{"compound": "MgZnSe2", "space_group": "I-42d", "system": "(102) surface, ending in MgZnSe2 over MgZnSe2, from the bulk band edges", "method": "r2SCAN+rVV10", "electron affinity χ [eV]": 3.63}
{"compound": "orthorhombic ErCoSi(101) slab", "space_group": "Pnma, no. 62", "system": "outermost layer Er, subsurface ErSi", "method": "r²SCAN", "half the trace of the surface stress tensor (tensile positive) [N/m]": 1.8}
{"compound": "Pu4Fe3Al16", "space_group": "P4/mmm", "method": "r²SCAN", "net magnetization [μB/atom]": 0.06}
{"compound": "monoclinic La5Ru2(110) slab", "space_group": "C2/c, no. 15", "system": "outermost layer La, subsurface Ru", "method": "r²SCAN", "surface relaxation Δz of the outer La atoms (relative to the slab center, outward positive) [Å]": -0.24}